Calculated properties

At the r2SCAN level, Ni₃Pd₃Sn₂ (Pmmm, No. 47) shows an interband ε2 (3 eV) of 11 and an interband ε2 (5 eV) of 6.6.
At the r2SCAN level, CoInMg (Pmmm, No. 47) shows an interband ε2 (0.5 eV) of 15, an interband ε2 (0.75 eV) of 16, an interband ε2 (1 eV) of 29, an interband ε2 (1.25 eV) of 45, an interband ε2 (1.5 eV) of 48 and an interband ε2 (2 eV) of 20.
At the r2SCAN+rVV10 level, TiTe2 (R-3m) shows an interband ε2 (0.5 eV) of 8.2, an interband ε2 (0.75 eV) of 25, an interband ε2 (1 eV) of 33, an interband ε2 (1.25 eV) of 14, an interband ε2 (1.5 eV) of 7.7 and an interband ε2 (2 eV) of 5.7.
At the r2SCAN+rVV10 level, Bi₂Mg₂Zn (Ibam, No. 72) shows an interband ε2 (0.5 eV) of 11, an interband ε2 (0.75 eV) of 11, an interband ε2 (1 eV) of 11, an interband ε2 (1.25 eV) of 12, an interband ε2 (1.5 eV) of 14 and an interband ε2 (2 eV) of 24.
According to r2SCAN, Pd2Au5In (Pbam) has an interband ε2 (0.5 eV) of 143, an interband ε2 (0.75 eV) of 77, an interband ε2 (1 eV) of 45, an interband ε2 (1.25 eV) of 26, an interband ε2 (1.5 eV) of 15 and an interband ε2 (2 eV) of 11.
At the r2SCAN level, Bi₂SbZr₄ (I4̄2d, No. 122) shows an interband ε2 (0.5 eV) of 77, an interband ε2 (0.75 eV) of 48, an interband ε2 (1 eV) of 27, an interband ε2 (1.25 eV) of 23, an interband ε2 (1.5 eV) of 20 and an interband ε2 (2 eV) of 13.
According to r2SCAN, GaMgSr₂ (Fm3̄m, No. 225) has an interband ε2 (3 eV) of 4.6 and an interband ε2 (5 eV) of 2.7.
At the r2SCAN level, MgZn₂Zr₂ (P4/mbm, No. 127) shows an interband ε2 (3 eV) of 9.9 and an interband ε2 (5 eV) of 6.6.